PBEsol predicts that LaPd4Zn2 [I4/mmm] has a C33 of 197.6 GPa, a C44 of 28.57 GPa, a Hill-averaged Poisson ratio of 0.390, a polycrystalline longitudinal elastic wave velocity vl of 4.189 km/s, a S-wave velocity of the polycrystalline material of 1.779 km/s and a Debye temperature from elastic constants of 234.3 K. PBEsol gives BaCaGa [P4/nmm] a C33 of 28.32 GPa, a C44 of 9.55 GPa, an unscreened plasma energy averaged over polarisation directions of 3.501 eV, a basal-plane Drude plasma energy ħω_p of 4.006 eV, a Drude plasma frequency for light polarized along c of 2.162 eV and a ρ × λ (directional average) of 19.88 10⁻¹⁶ Ω m². PBEsol predicts that Mo2Cu3Ni [P-6m2] has a C33 of 338.9 GPa, a C44 of 56.71 GPa, a Hill-averaged Poisson ratio of 0.396, a polycrystalline longitudinal elastic wave velocity vl of 5.289 km/s, a S-wave velocity of the polycrystalline material of 2.198 km/s and a Debye temperature from elastic constants of 316.8 K. PBEsol gives W3TiSi8 [P4/mmm] a C33 of 462.3 GPa, a C44 of 207.8 GPa, a Hill-averaged Poisson ratio of 0.176, a polycrystalline longitudinal elastic wave velocity vl of 7.192 km/s, a S-wave velocity of the polycrystalline material of 4.511 km/s and a Debye temperature from elastic constants of 621.7 K. r2SCAN predicts that D022 NbAl3 [I4/mmm] has a C33 of 293.7 GPa, a C44 of 116.6 GPa, a Hill-averaged Poisson ratio of 0.170, a polycrystalline longitudinal elastic wave velocity vl of 7.974 km/s, a S-wave velocity of the polycrystalline material of 5.028 km/s and a Debye temperature from elastic constants of 657.7 K. PBEsol predicts that K2N3I [P4/mbm] has a C33 of 33.39 GPa, a C44 of 8.21 GPa, a Hill-averaged Poisson ratio of 0.247, a polycrystalline longitudinal elastic wave velocity vl of 3.368 km/s, a S-wave velocity of the polycrystalline material of 1.952 km/s and a Debye temperature from elastic constants of 226.4 K. PBEsol predicts that Be5Hf [P6/mmm] has a C33 of 286.5 GPa, a C44 of 167.7 GPa, a Hill-averaged Poisson ratio of 0.152, a polycrystalline longitudinal elastic wave velocity vl of 6.941 km/s, a S-wave velocity of the polycrystalline material of 4.447 km/s and a Debye temperature from elastic constants of 675.2 K. PBEsol predicts that Mo3Rh2Pt [P-6m2] has a C33 of 547.6 GPa, a C44 of 143.8 GPa, a Hill-averaged Poisson ratio of 0.326, a polycrystalline longitudinal elastic wave velocity vl of 5.833 km/s, a S-wave velocity of the polycrystalline material of 2.962 km/s and a Debye temperature from elastic constants of 405.0 K.